Computed values

* wurtzite magnesium telluride (P6$_3$mc, No. 186): the study of doping limits (r²SCAN, against HSE06's band edges) Fermi-level limit for hole doping, measured upward from the top of the valence band 0.14 eV, CBM energy minus n-type Fermi-level pinning energy -0.05 eV
* lithium gallium nitride (Ia-3, No. 206): the study of doping limits (r²SCAN, against HSE06's band edges) Fermi-level limit for hole doping, measured upward from the top of the valence band 0.47 eV, CBM energy minus n-type Fermi-level pinning energy 1.10 eV
* Ca2Mg3ZnN4 (P-3m1): the study of doping limits (r²SCAN, against HSE06's band edges) Fermi-level limit for hole doping, measured upward from the top of the valence band 0.25 eV, CBM energy minus n-type Fermi-level pinning energy 0.58 eV
* WZ indium(III) phosphide: the study of doping limits (r²SCAN, against HSE06's band edges) Fermi-level limit for hole doping, measured upward from the top of the valence band -0.48 eV, CBM energy minus n-type Fermi-level pinning energy -0.85 eV
* La$_4$AsO$_4$I (Cmmm, No. 65): the study of doping limits (r²SCAN+rVV10, against HSE06's band edges) Fermi-level limit for hole doping, measured upward from the top of the valence band 0.72 eV, CBM energy minus n-type Fermi-level pinning energy 0.47 eV
* cuprous aluminum tetrabromide (P-42c, No. 112): the study of doping limits (r²SCAN, against HSE06's band edges) Fermi-level limit for hole doping, measured upward from the top of the valence band -0.13 eV, CBM energy minus n-type Fermi-level pinning energy 2.44 eV
* Na$_3$MgSbTe (P4/nmm, No. 129): the study of doping limits (r²SCAN+rVV10, against HSE06's band edges) Fermi-level limit for hole doping, measured upward from the top of the valence band 0.28 eV, CBM energy minus n-type Fermi-level pinning energy 0.13 eV, higher of the two doping limits, each measured into the gap from its band edge 0.28 eV
* Rb2ScInO4 (P2/m): the study of doping limits (r²SCAN, against HSE06's band edges) Fermi-level limit for hole doping, measured upward from the top of the valence band 0.74 eV, CBM energy minus n-type Fermi-level pinning energy 1.28 eV
* perovskite BaZrS3 (Pnma): the study of doping limits (r²SCAN+rVV10, against HSE06's band edges) Fermi-level limit for hole doping, measured upward from the top of the valence band 0.36 eV, CBM energy minus n-type Fermi-level pinning energy -0.98 eV
* Ag$_3$Mg$_2$TaO$_6$ (C2/m, No. 12): the study of doping limits (r²SCAN, against HSE06's band edges) Fermi-level limit for hole doping, measured upward from the top of the valence band 0.27 eV, CBM energy minus n-type Fermi-level pinning energy 0.79 eV
* wurtzite boron monophosphide: the study of doping limits (r²SCAN, against HSE06's band edges) Fermi-level limit for hole doping, measured upward from the top of the valence band -1.26 eV, CBM energy minus n-type Fermi-level pinning energy -0.93 eV
* Zn$_2$GaSe$_3$Cl (P1, No. 1): the study of doping limits (r²SCAN, against HSE06's band edges) Fermi-level limit for hole doping, measured upward from the top of the valence band 0.84 eV, CBM energy minus n-type Fermi-level pinning energy 0.96 eV, lower of the two doping limits, each measured into the gap from its band edge 0.84 eV